the aqueous cleavage of the Si-O bond of SiF3-OSi(NH2)3 (a cluster model of silicon oxynitride) by acid hydrolysis with H3O⁺, 3 further explicit waters, etchant at 1 mol/L, associative path; PBE0-D3(BJ)/SMD//B3LYP-D4 (remark: this method missed its lab check); effective activation Gibbs energy at 25 °C (maximum rise above the lowest preceding minimum, reactants included) 34.5 kJ mol⁻¹; common logarithm of the transition-state theory (TST) rate per bond per second in 1 molar etchant at 25 °C 6.7
GeF₃-OSiH₃ + HF₂⁻ reaction (aqueous, Ge-O cleavage, SiGe oxide cluster model), 3 additional explicit water molecules, 1 M etchant, associative pathway, not the lowest path found; r2SCAN-D4/SMD//B3LYP-D4 (remark: this method missed its lab check; rough, as a constrained structure stands in for a saddle); effective activation Gibbs energy at 25 °C (maximum rise above the lowest preceding minimum, reactants included) 51.2 kJ mol⁻¹